First-principles data

## SnSi5C6 in #156, +1.5% [11-20] uniaxial strain
DFT (LDA) results
hole mass (harmonic mean over directions): 0.616 m_e
energy relative to the unstrained cell: 3.190 meV/atom
uniaxial stress, positive in tension: 6.045 GPa

## Li2InAlTe4 in #82
DFT-PBEsol results
hole mass (harmonic mean over directions): 0.401 m_e

## LiBiO3 in #167, under biaxial strain of -3% in the (0001) plane
DFT-PBEsol results
remark: doubtful
hole mass (harmonic mean over directions): 2.573 m_e

## Mg5ZnO6 in #65, at p = 12 GPa
PBEsol+D3(BJ) results
hole mass (harmonic mean over directions): 0.785 m_e

## RbLiClBr in #160
r²SCAN+D4 results
remark: doubtful
hole mass (harmonic mean over directions): 1.489 m_e

## CaSnO3 in #221, in the unit cell of CaTiO3
DFT (LDA) results
remark: doubtful
hole mass (harmonic mean over directions): 1.073 m_e

## HfTiO4 in #47, -1.5% [010] uniaxial strain
rSCAN results
hole mass (harmonic mean over directions): 2.032 m_e
energy relative to the unstrained cell: 3.940 meV/atom
uniaxial stress, positive in tension: -6.764 GPa

## AlB3P4 in P-6m2
PBE+D3(BJ) results
hole mass (harmonic mean over directions): 0.557 m_e

## rock-salt CaO in Fm-3m
DFT-PBE results
hole mass (harmonic mean over directions): 0.856 m_e

## SeI2 in P42/mnm
rSCAN results
hole mass (harmonic mean over directions): 1.327 m_e

## KSn2Cl5 in #140, at p = 1 GPa
DFT-PBE results
hole mass (harmonic mean over directions): 1.432 m_e

## Na2GeO3 in #36, under biaxial strain of -3% in the (001) plane
DFT-r2SCAN results
remark: doubtful
hole mass (harmonic mean over directions): 3.595 m_e

## Ag6SiCrO8 in R3
mBJ results
remark: doubtful
hole mass (harmonic mean over directions): 4.088 m_e

## PbCdF4 in #123, -1.5% [110] uniaxial strain
DFT-PBE results
remark: doubtful
hole mass (harmonic mean over directions): 2.422 m_e

## CrI2 in P21, +3% biaxial strain in the (010) plane
r²SCAN+D3(BJ) results
remark: doubtful
hole mass (harmonic mean over directions): 2.129 m_e

## orthorhombic ZnSiN2 in #33, at p = 15 GPa
DFT-PBEsol results
remark: doubtful
hole mass (harmonic mean over directions): 1.110 m_e

## h-BN, under biaxial strain of +1% in the (0001) plane
rev-vdW-DF2 results
remark: doubtful
hole mass (harmonic mean over directions): 1.188 m_e

## beta-Cu2HgI4 in #121, +2.4% [110] uniaxial strain
GLLB-SC results
hole mass (harmonic mean over directions): 0.545 m_e

## Cs4RhCuC4 in P-3m1, +3% biaxial strain in the (11-20) plane
DFT-PBEsol results
remark: doubtful
hole mass (harmonic mean over directions): 3.226 m_e
energy relative to the unstrained cell: 19.01 meV/atom

## Li8SeS3 in #221
DFT-PBE results
hole mass (harmonic mean over directions): 0.686 m_e

## WMoS4 in #187, under biaxial strain of +1.5% in the (0001) plane
PBE+D3(BJ) results
hole mass (harmonic mean over directions): 0.620 m_e
energy relative to the unstrained cell: 6.639 meV/atom
mean in-plane stress, positive in tension: 4.168 GPa

## SnS, free-standing 2D crystal
DFT (LDA) results
hole mass (harmonic mean over directions): 0.145 m_e
mean in-plane Young's modulus of the sheet: 36.96 N/m

## La2ZnHfO6 in Fm-3m
DFT-PBEsol results
remark: doubtful
hole mass (harmonic mean over directions): 0.745 m_e

## Al3B5N8 in #25, at p = 2 GPa
rev-vdW-DF2 results
remark: doubtful
hole mass (harmonic mean over directions): 1.227 m_e

## Ba3WO6 in R-3
DFT-r2SCAN results
remark: doubtful
hole mass (harmonic mean over directions): 3.946 m_e

## Mo2SeS3, free-standing 2D crystal
PW91 results
hole mass (harmonic mean over directions): 0.599 m_e

## SnPbSiO6 in #3
DFT (LDA) results
remark: doubtful
hole mass (harmonic mean over directions): 5.026 m_e

## GeSiO4 in #14, uniaxial [001] strain of +2.25%, laterally clamped
DFT-PBEsol results
hole mass (harmonic mean over directions): 1.299 m_e
energy relative to the unstrained cell: 5.517 meV/atom
uniaxial stress, positive in tension: 9.572 GPa

## Ag2In2IClBr2 in #99
DFT-PBE results
hole mass (harmonic mean over directions): 0.797 m_e
elastic constant C11: 22.04 GPa
elastic constant C12: 13.15 GPa
elastic constant C13: 1.07 GPa
elastic constant C33: 2.12 GPa

## YSi2TaO8 in #119
DFT-PBEsol results
hole mass (harmonic mean over directions): 2.323 m_e

## Li2TaNbO6 in #5, +0.5% [001] uniaxial strain
DFT-PBE results
remark: doubtful
hole mass (harmonic mean over directions): 1.520 m_e

## Hf3SnO8 in #215, at p = 5 GPa
DFT (LDA) results
hole mass (harmonic mean over directions): 1.524 m_e